MnBiAsO5 [P-1, #2]
functional: DFT-r2SCAN
max. atomic spin moment ms: 4.343 μ_B

Cr2Ag2SbS6 [C2/m, #12], (010) surface plane, 10.7 Å film
functional: DFT-HSE06
average nearest-neighbor distance ⟨dNN⟩: 2.351 Å
slab thickness between the outermost nuclei: 9.341 Å
min. internuclear distance: 2.245 Å

Ge2Te3 [R-3m, #166], (11-20) surface plane, 10.1 Å film
functional: DFT-PBEsol
theoretical band gap: 0.0 eV

Mg2HfZn3 [P4/mmm, #123]
functional: DFT-PBEsol
cell volume per atom: 17 A^3/atom

RbAuS2 [Cmcm, #63], (100) surface plane, 11.4 Å film
functional: DFT-HSE06
theoretical direct gap Eg,dir: 2.031 eV

indium antimonide (InSb), Au substitutional on In, 1 in 16
functional: BLYP
remark: doubtful: it includes the strain energy of another functional's geometry
ΔE_sub: 0.9 eV

Ba6Ti6PO17 [P1, #1]
functional: r²SCAN+SOC
theoretical widest gap in the density of states around EF: 0.502 eV
theoretical electronic gap between occupied and empty levels: 0.000 eV

MgAgCu [P4/nmm, #129]
functional: DFT-HSE06
theoretical band gap: 0.0 eV

NbW3Co4Ge4 [Pm, #6]
functional: SevenNet-0 (machine-learned potential)
K0: 218 GPa

FeCo4Al3 [P4/mmm, #123], (110) surface plane, 8.0 Å film
functional: DFT-r2SCAN
theoretical band gap: 0.0 eV

HfRu2In [P4/mmm, #123], neutral missing Hf atom, 32-atom cell, from the pure elements
functional: PET-MAD-S 1.6 (machine-learned potential)
E_f: 5.5 eV

W2MoSe3STe2 [Cm, #8]
functional: rev-vdW-DF2
remark: doubtful
me*: 0.59 m₀